Computed values

The etch step (*O)SiF3 + H2O(g) → *OH + SiF3(OH)(g) (H2O breaking the last Si-O back bond; once the site has reacted with 2 HF) on (101) face of α-cristobalite SiO2 carrying 4.9 NH2 per nm² (cell area 1.63 nm²) was studied in r²SCAN+rVV10 (remark: the surface is metastable, as it has a lower form), where its Si-O distance at the transition state (a bond that the reaction forms) equals 1.71 Å, its O-H distance at the transition state (a bond that the reaction forms) equals 1.25 Å, its oxygen–hydrogen separation in the transition state for the bond that breaks equals 1.19 Å, its silicon–oxygen separation in the transition state for the bond that breaks equals 1.91 Å and its lower bound on the imaginary frequency of the transition state equals 1074 cm-1.

Within r²SCAN+rVV10, the etch step (*Si)(*SiH)2Si(CH3) + H2O(g) → (*Si)(*SiH)Si(CH3)(OH) + *SiH2 (H2O breaking the Si-Si chain bond) on Si(110) with a monolayer of H (one on each outermost Si atom) (cell area 1.25 nm²) is found to have a Si-O distance at the transition state (a bond that the reaction forms) of 1.89 Å, a Si-H distance at the transition state (a bond that the reaction forms) of 1.67 Å, an oxygen–hydrogen separation in the transition state for the bond that breaks of 1.43 Å, a scissile Si–Si bond length in the transition-state geometry of 2.72 Å and a lower bound on the imaginary frequency of the transition state of 888 cm-1.